compound  system  functional  result
the gas-phase ligand exchange MoF6 + BCl3 → MoClF5 + BCl2F  -  ωB97X-D3(BJ)  entropy of the singlet transition state for step 1 of 2 relative to the separated reactants at 298 K and 1 bar -157.1 J/(mol K); vibrational zero-point term in H(TS) − H(separated reactants) for elementary step 1 of 2 along the singlet route 3.4 kJ mol⁻¹
gas-phase ligand exchange Pt(MeCp)(CH3)3 + Al(CH3)2Cl → Pt(MeCp)(CH3)2Cl + Al(CH3)3  -  ωB97X-D3(BJ)  entropy of the singlet transition state for step 1 of 2 relative to the separated reactants at 298 K and 1 bar -219.7 J/(mol K); vibrational zero-point term in H(TS) − H(separated reactants) for elementary step 1 of 2 along the singlet route 6.1 kJ mol⁻¹
the gas-phase ligand exchange Rh(cod)Cp + Al(CH3)3 → Rh(CH3)(cod) + Al(CH3)2Cp  cod: 1,5-cyclooctadiene  ωB97X-D3(BJ)  entropy of the singlet transition state for step 1 of 2 relative to the separated reactants at 298 K and 1 bar -208.7 J/(mol K); vibrational zero-point term in H(TS) − H(separated reactants) for elementary step 1 of 2 along the singlet route 7.0 kJ mol⁻¹
gas-phase reaction Hf(CH3O)(MeCp)2(CH3) + cyclo[OSiH2OSiH2] → Hf(OSiH2OSiH2OCH3)(MeCp)2(CH3)  second reactant: a molecular model of a siloxane ring of two Si; surface modeled: silica  ωB97X-D3(BJ)  entropy of the singlet transition state for step 2 of 2 relative to the separated reactants at 298 K and 1 bar -213.3 J/(mol K); vibrational zero-point term in H(TS) − H(separated reactants) for elementary step 2 of 2 along the singlet route 11.8 kJ mol⁻¹